Calculated properties

Task: estimate the r²SCAN+rVV10 result for a free-standing HfO2 slab (parent phase: non-polar orthorhombic Pbcn, orientation: (111), cation layers: 5) (ε∥ = -3% (biaxial), both faces clean, (hkl) in the 4.9 × 5.7 × 5.2 Å setting) (remark: not checked against measurements; the film left that phase as it relaxed, and what it became depends on the search).
Answer: excess stress per surface in the direction of the 6.93 Å cell edge (positive values tensile) 6.20 N/m, half the slab's total excess 2D stress perpendicular to the 6.93 Å lattice vector (tensile positive) 6.54 N/m and magnitude of the shear component of the excess stress per face along the 6.93 Å axis 3.91 N/m